Calculated properties

Sc2NiAl8 (space group P4/mmm) was studied in DFT (r2SCAN), where its net spin moment equals 0.00 Bohr magnetons per atom.
Within DFT (r2SCAN), tetragonal Fe₅GaAl₂ (space group I4/mmm, #139) is found to have a D_calc of 6.70 g cm⁻³, an energy relative to competing phases of 35 meV atom⁻¹, a cohesive energy (E_coh) of 4.33 eV/atom and a density of states at the Fermi level of 0.40 per eV per atom.
Within the study of doping limits (r2SCAN+rVV10, against HSE06's band edges), tetragonal AgCuHgSnTe₄ (space group I4̄, #82) is found to have an n-type Fermi-level pinning position below the conduction band edge of -0.09 eV and a VBM-referenced Fermi energy at the hole-doping limit of 0.02 eV.
Within DFT (PBEsol), VCr2AlB4 (space group Pmmm) is found to have a D_calc of 5.41 g cm⁻³, an energy relative to competing phases of -19 meV atom⁻¹ and a density of states at the Fermi level of 0.39 per eV per atom.
Within r2SCAN+rVV10, Cs3Ag3Bi2 (space group R-3m) (remark: with most of the surface rearranged) is found to have a particle elongation (Gibbs–Wulff construction) of 1, a particle flatness (Wulff model) of 1.47, a Wulff area ratio A_{hkl}/A_total for the dominant form of 36 %, an area-averaged γ of the equilibrium crystal shape (ECS) of 0.36 J/m², a 5 nm particle formation energy of -0.220 eV/atom and a sphericity (Wulff construction) of 0.89.
hexagonal antiperovskite Ba₃SbN (101̄0) was studied in DFT (r2SCAN), where its surface energy equals 0.45 J/m².
Within r2SCAN+rVV10, orthorhombic MgHg₂Se₃ (space group Imm2, #44) is found to have a D_calc of 6.56 g cm⁻³, an energy relative to competing phases of 36 meV atom⁻¹ and a cohesive energy (E_coh) of 2.52 eV/atom.
Within DFT (r2SCAN), a neutral selenium vacancy in cubic IrAsSe (space group P2₁3, #198) (at the Se-rich extreme) is found to have an energy of formation of 4.23 eV.
Within HSE06+D3, KAlTe2 (space group I4/mcm) is found to have a V/N of 29.6 A^3/atom.
tetragonal YMnB (space group P4/nmm, #129) was studied in DFT (r2SCAN) (remark: the magnetic order is undecided), where its maximum atomic magnetic moment μ_max equals 2.11 μB, its magnetization equals 0.48 T, its absolute DOS spin polarization at EF equals 11 % and its magnetic energy difference ΔE = E_other − EFM (lowest-energy other order) equals 4 meV per magnetic atom.
orthorhombic KTaWO₆ (space group Ima2, #46) was studied in DFT (r2SCAN), where its optical dielectric constant calculated with r2SCAN equals 4.17.
trigonal Li₂MnN₂ (space group P3̄m1, #164) was studied in DFT (r2SCAN), where its particle elongation (Gibbs–Wulff construction) equals 1, its particle flatness (Wulff model) equals 3.85, its Wulff area ratio A_{hkl}/A_total for the dominant form equals 65 %, its area-averaged γ of the equilibrium crystal shape (ECS) equals 0.54 J/m² and its 5 nm particle formation energy equals -0.585 eV/atom.